When an O atom (neighbours Zn at 1.93 Å (which has 4 O), Zn at 1.94 Å (4 O), Zn at 1.96 Å (4 O), Zn at 2.05 Å (5 O); 2.56 Å from the defect) at an O vacancy (charge 0; the missing O was bonded to 1 Ga and 3 Zn; nearest metals Ga at 1.4 Å, Zn at 1.6 Å, Zn at 2.2 Å, Zn at 2.3 Å and Zn at 3.2 Å) in amorphous Ga-Zn oxide (Ga:Zn = 1:2) (1 eV broadening, energy scale calibrated to ZnO's measured peak) is calculated with r²SCAN with a full core hole (remark: such values missed their lab check; a learned potential made the glass), the oxygen K-edge photoabsorption onset (defined by σ reaching 0.25 Mb) is 532.14 eV, the centre of gravity of the oxygen K-edge X-ray absorption spectrum over 528–548 eV is 538.84 eV, the O K-edge XAS peak position (1st of 2 peaks) is 535.5 eV and the hν at the 2nd of 2 O K-edge absorption maxima is 544.6 eV. When an O atom (of a hydroxyl; neighbours Ga at 1.88 Å (which has 4 O), Zn at 2.17 Å (4 O); H at 0.972 Å; 0.97 Å from the defect) at interstitial H (charge +1; as a hydroxyl; nearest metals Ga at 2.4 Å, Zn at 2.7 Å, Zn at 2.9 Å, Zn at 2.9 Å and Ga at 3.1 Å) in amorphous InGaZnO4 of low density (5.24 g/cm³) (1 eV broadening, energy scale calibrated to ZnO's measured peak) is calculated with LAK with a full core hole on r²SCAN geometries (remark: such values missed their lab check; a learned potential made the glass), the oxygen K-edge photoabsorption onset (defined by σ reaching 0.25 Mb) is 533.43 eV, the centre of gravity of the oxygen K-edge X-ray absorption spectrum over 528–548 eV is 539.13 eV and the oxygen K-shell absorption peak energy E_p (only peak) is 536.7 eV. When an O atom (neighbours In at 2.08 Å (which has 6 O), In at 2.11 Å (6 O), In at 2.26 Å (7 O)) in a-In-Ga-O (cation ratio In:Ga = 2:1) (no defects, quench #2, broadening = 1 eV, energy calibrated to expt. ZnO peak) is calculated with r²SCAN with half a core hole (remark: such values missed their lab check; a learned potential made the glass), the oxygen K-edge photoabsorption onset (defined by σ reaching 0.25 Mb) is 531.11 eV, the centre of gravity of the oxygen K-edge X-ray absorption spectrum over 528–548 eV is 538.22 eV, the O K-edge XAS peak position (1st of 4 peaks) is 533.1 eV, the hν at the 2nd of 4 O K-edge absorption maxima is 535.8 eV, the O K-edge photoabsorption peak location (no. 3 of 4) is 539.0 eV and the O K-edge XAS peak position (4th of 4 peaks) is 546.1 eV. When an O atom (neighbours Ga at 1.84 Å (which has 4 O), Ga at 2.08 Å (5 O), Ga at 2.18 Å (5 O), In at 2.23 Å (6 O)) in amorphous In-Ga oxide (In:Ga = 1:1) (defect-free, quenched sample 8, 1 eV broadening, energy scale calibrated to ZnO's measured peak) is calculated with r²SCAN with half a core hole (remark: such values missed their lab check; a learned potential made the glass), the oxygen K-edge photoabsorption onset (defined by σ reaching 0.25 Mb) is 532.04 eV, the centre of gravity of the oxygen K-edge X-ray absorption spectrum over 528–548 eV is 539.04 eV, the O K-edge XAS peak position (1st of 3 peaks) is 534.8 eV, the hν at the 2nd of 3 O K-edge absorption maxima is 536.6 eV and the O K-edge photoabsorption peak location (no. 3 of 3) is 540.4 eV.